* KCrS₂(112̄0) surface (No. 164), 7.2 Å film: GGA-PBEsol electron affinity (EA) 3.05 eV
* FeSi-type PtAl, Cu at the Pt position (CuPt), 1 in 16: r²SCAN energy of substitution 1.41 eV
* Co2FeAl (Fm-3m), Ag substituting for Fe, 1 in 8: r²SCAN average DOS within approximately ±0.4 eV of the Fermi level 0.395 states/eV per atom, spin polarization near the Fermi level -11.55 %, net μ_spin per cell 38.96 Bohr magnetons, maximum local spin moment 2.983 Bohr magnetons
* La2RhNiB2N2 (P-4m2), neutral N vacancy, 32-atom cell, from the pure elements: DFT-LDA (remark: doubtful: it includes the strain energy of another functional's geometry) ΔEf 3.64 eV
* In₂GaBNP₃ (No. 1): GGA-PBEsol aggregate shear-wave velocity VS 3.291 km/s, Debye temperature from elastic constants 421.7 K
* Ba₂SrMg(110) surface (No. 99), 9.0 Å film: r2SCAN+SOC average DOS within approximately ±0.2 eV of the Fermi level 1.352 states/eV per atom
* In3GaP2Sb2 (R3m), (11-20) surface, 4.3 Å film: r²SCAN average nearest-neighbor distance 2.536 angstrom, extent of the slab's atomic coordinates along the surface normal 3.229 angstrom, shortest interatomic distance d_min 2.318 angstrom
* VW (No. 129): rev-vdW-DF2 average DOS within approximately ±0.2 eV of the Fermi level 0.849 states/eV per atom, mean carrier speed at the Fermi energy 5.202 10⁵ m/s